Mg2Ag2Au3 in C2/m
functional: r2SCAN
450 nm reflectance: 65 %
550 nm reflectance: 73 %
633 nm reflectance: 81 %
650 nm reflectance: 83 %

MgCr$_2$Sb$_2$(PO$_4$)$_4$ in P$\bar{1}$
functional: HSE06
theoretical E$_g$ (direct): 3.56 eV
theoretical E$_g$^SOC: 3.47 eV

Lu$_3$Be$_2$Si$_4$ in C2/m
functional: r2SCAN
450 nm reflectance: 53 %
550 nm reflectance: 56 %
633 nm reflectance: 52 %
650 nm reflectance: 52 %

CsHg$_2$Br$_5$ in P2$_1$/m
functional: r2SCAN + spin-orbit coupling
energy separation of the spin-split valence bands: 0.00 meV
spin-splitting parameter α of the valence band: 0.00 eV Å
CB spin splitting: 0.00 meV
coefficient α of the linear-in-k spin splitting in the conduction band: 0.00 eV Å

Y2AsSe in R-3m
functional: r2SCAN
interband part of Im ε(ω) at a photon energy of 0.5 eV: 1.1
interband part of Im ε(ω) at a photon energy of 0.75 eV: 6.3
interband part of Im ε(ω) at a photon energy of 1 eV: 2.4
interband part of Im ε(ω) at a photon energy of 1.25 eV: 1.2
interband part of Im ε(ω) at a photon energy of 1.5 eV: 0.72
interband part of Im ε(ω) at a photon energy of 2 eV: 0.68

Ba$_5$CaMg$_6$ in Immm
functional: r2SCAN
C$_{abs}$/V of a small sphere in water (400–700 nm): 29 μm²/μm³
C$_{abs}$/V of a small sphere in water (700–1350 nm): 10 μm²/μm³

Ni$_{15}$CuAl$_4$ in P4/mmm
functional: r2SCAN
net magnetization: 0.28 μB/atom

Rb$_3$BiCl$_6$ in P2$_1$/c
functional: r2SCAN+rVV10
formation energy: -1.91 eV per atom

MnNi$_7$As$_2$ in I4/mmm
functional: r2SCAN
formation energy: -0.18 eV per atom

PdSe$_2$ in Pnnm
functional: r2SCAN
average atomic basin volume of palladium from Bader analysis: 17.3 Å^3
average atomic basin volume of selenium from Bader analysis: 22.6 Å^3

NH$_4$Cl·NH$_3$ in Pca2$_1$
functional: r2SCAN+rVV10
N–H nearest-neighbor distance: 1.02 Å
H–Cl nearest-neighbor distance: 2.19 Å

Hf$_2$MnNi$_9$ in P4/mmm
functional: r2SCAN
worst-axis ρ$_{0λ}$: 37.0 ×10⁻¹⁶ Ω m²
spin polarization of the current: 25 %